We ran HSE06 on r2SCAN+rVV10 geometries on Yb-doped zinc-blende GaN (16.7% of cations replaced) (cell and ions relaxed to zero stress, single Ga40Yb8N48 SQS cell) (remark: not checked against measurements; 4f levels left out) and found that its valence-band-edge shift from the wurtzite phase, referenced to the anions is -0.08 eV and its conduction band minimum relative to that of the wurtzite phase, anion-aligned is -0.15 eV.
When rocksalt-structured AlN with substitutional Ge (12.5% of cation sites) and charge-compensating cation vacancies (4.17% of cation sites) (cell and ions relaxed to zero stress, single Al40Ge6N48 SQS cell) is calculated with HSE06 on r2SCAN+rVV10 geometries (remark: not checked against measurements), the valence-band-edge shift from the wurtzite phase, referenced to the anions is -0.57 eV and the conduction band minimum relative to that of the wurtzite phase, anion-aligned is -0.22 eV.
We ran HSE06 on r2SCAN+rVV10 geometries on (Zn, Ta) co-doped layered hexagonal GaN with 4.17% Zn and 2.08% Ta on the cation sites, layers held flat (cell and ions relaxed to zero stress, single Ga45Zn2TaN48 SQS cell) (remark: not checked against measurements) and found that its valence-band-edge shift from the wurtzite phase, referenced to the anions is 0.36 eV and its conduction band minimum relative to that of the wurtzite phase, anion-aligned is -0.01 eV.
We ran HSE06 on r2SCAN+rVV10 geometries on cubic rocksalt (B1) Ga0.75Sc0.25N with 4.17% lanthanum substitution on the cation sublattice (cell and ions relaxed to zero stress, single Ga34Sc12La2N48 SQS cell) (remark: not checked against measurements) and found that its valence-band-edge shift from the wurtzite phase, referenced to the anions is 0.54 eV and its conduction band minimum relative to that of the wurtzite phase, anion-aligned is -0.07 eV.
We ran HSE06 on r2SCAN+rVV10 geometries on cubic rocksalt (B1) AlN with 50% gallium substitution on the cation sublattice (cell and ions relaxed to zero stress, single Al24Ga24N48 SQS cell) (remark: not checked against measurements) and found that its valence-band-edge shift from the wurtzite phase, referenced to the anions is 0.54 eV and its conduction band minimum relative to that of the wurtzite phase, anion-aligned is -0.38 eV.
When zb-Al0.83Sc0.17N with 4.17% of the cation sites and 4.17% of the N sites left vacant for charge compensation (cell and ions relaxed to zero stress, single Al38Sc8N46 SQS cell) is calculated with HSE06 on r2SCAN+rVV10 geometries (remark: not checked against measurements), the valence-band-edge shift from the wurtzite phase, referenced to the anions is -0.50 eV and the conduction band minimum relative to that of the wurtzite phase, anion-aligned is -0.43 eV.
When planar-constrained hexagonal h-GaN with 4.17% of the cations replaced by Yb (cell and ions relaxed to zero stress, single Ga46Yb2N48 SQS cell) is calculated with HSE06 on r2SCAN+rVV10 geometries (remark: not checked against measurements; 4f levels left out), the valence-band-edge shift from the wurtzite phase, referenced to the anions is 0.59 eV and the conduction band minimum relative to that of the wurtzite phase, anion-aligned is -0.03 eV.
We ran HSE06 on r2SCAN+rVV10 geometries on In-doped zinc-blende Al0.75Sc0.25N (8.33% of cations replaced) (cell and ions relaxed to zero stress, single Al32Sc12In4N48 SQS cell) (remark: not checked against measurements) and found that its valence-band-edge shift from the wurtzite phase, referenced to the anions is -0.16 eV and its conduction band minimum relative to that of the wurtzite phase, anion-aligned is -0.50 eV.